{"compound": "SrSn2Ge2", "system": "thin (11-20)-oriented layer, about 10 Å thick (on the ordered crystal's own axes)", "method": "DFT-r2SCAN", "density of electronic states g(E) within roughly 0.2 eV on either side of the Fermi level [states/eV per atom]": 0.476}
{"compound": "V4N3 (100)", "space_group": "I4/mmm", "system": "10.1 Å film", "method": "DFT-PBEsol", "density of electronic states g(E) within roughly 0.2 eV on either side of the Fermi level [states/eV per atom]": 0.731}
{"compound": "LaPtPdAl2 (100)", "space_group": "P4/nmm", "system": "4.4 Å film", "method": "HSE12s", "remark": "doubtful", "density of electronic states g(E) within roughly 0.2 eV on either side of the Fermi level [states/eV per atom]": 0.428}
{"compound": "Sc3As2 (010)", "space_group": "Pnma", "system": "3.9 Å film", "method": "r²SCAN+D3(BJ)", "density of electronic states g(E) within roughly 0.2 eV on either side of the Fermi level [states/eV per atom]": 1.348}